## TlCl2Br [Cm], at 3 GPa
HSE06+D3 results
distance from thallium to the furthest atom in its first coordination sphere: 2.696 angstrom
ΔV/V: -15.13 %

## TlKRb2I4 [P2/m, #10], uniaxial [100] strain of +2.4%
r²SCAN results
distance from thallium to the furthest atom in its first coordination sphere: 3.579 angstrom
average transverse strain: -0.852 %